Mg4SnSeTe4 (space group No. 160) by DFT (PBEsol) => cell volume per atom 25.9 Å3/atom